Calculated properties

AgCoS2O8 (P-1) was studied in r2SCAN+U, where its zz component of the Ag electric-field-gradient tensor in its principal axis system equals 4.62 ×10²¹ V/m², its η of the EFG at Ag equals 0.14, its zz component of the Co electric-field-gradient tensor in its principal axis system equals 20.3 ×10²¹ V/m², its η of the EFG at Co equals 0.04, its Co NQCC (absolute value) equals 206 MHz and its highest pure quadrupole resonance frequency of cobalt equals 44.2 MHz.
Within r2SCAN, NaBiMoO4(SO4) (I-4) is found to have a calculated direct gap Eg^dir of 3.84 eV and a calculated Eg^SOC of 3.16 eV.
Within r2SCAN, NiLa2C4 (Ibam) is found to have a number of 5d electrons per lanthanum atom in filled states of 1.9, a mean energy of the filled lanthanum 5d states measured from the Fermi level of -3.35 eV, a number of 4f electrons per lanthanum atom in filled states of 0.2, a mean energy of the filled lanthanum 4f states measured from the Fermi level of -2.62 eV, a number of 3d electrons per nickel atom in filled states of 8.7 and a mean energy of the filled nickel 3d states measured from the Fermi level of -2.29 eV.
C26H26Cd2N4O10 (P-1) was studied in HSE06, where its calculated direct gap Eg^dir equals 4.37 eV and its calculated Eg^SOC equals 4.35 eV.
Within r2SCAN, AlTa3C2 (P6_3/mmc) is found to have a bare plasma frequency ωpl of 1.74 eV, a Fermi velocity vF (rms) of 4.83 ×10⁵ m/s, a ρ0 × λ of 79.8 ×10⁻¹⁶ Ω m², a lowest plasma frequency ωp of 1.57 eV, a largest principal value of ωp of 1.83 eV and a ρ0λ along the best axis of 74.2 ×10⁻¹⁶ Ω m².
InCuNiZr (F-43m) was studied in r2SCAN, where its C_abs/V of a small sphere in water (400–700 nm) equals 13 μm²/μm³ and its C_abs/V of a small sphere in water (700–1350 nm) equals 5.6 μm²/μm³.
NaLaSe2O6 (P2_1/c) was studied in r2SCAN, where its number of 2p electrons per oxygen atom in filled states equals 4.8 and its oxygen 2p band centre (filled states only, valence band top at zero) equals -2.46 eV.
Pd2ZrP2 (P-3m1) was studied in r2SCAN, where its mean Bader effective charge QB of Zr equals 1.76 e, its mean Bader effective charge QB of Pd equals -0.13 e and its mean Bader effective charge QB of P equals -0.75 e.
Within r2SCAN+rVV10, Ba7PSe5 (Cmcm) is found to have a net spin moment of 0.00 μB/atom.
CoSmSb2 (P4/nmm) was studied in r2SCAN, where its D(EF) equals 0.39 per eV per atom.
La4CoPdI2 (P2/m) was studied in r2SCAN+rVV10, where its resistivity–mean free path product along the worst axis equals 223 ×10⁻¹⁶ Ω m².
Within r2SCAN, Fe2SrAs2 (I4/mmm) is found to have a spectral reflectance R(λ) at 450 nm of 43 %, a spectral reflectance R(λ) at 550 nm of 45 %, a spectral reflectance R(λ) at 633 nm of 47 % and a spectral reflectance R(λ) at 650 nm of 48 %.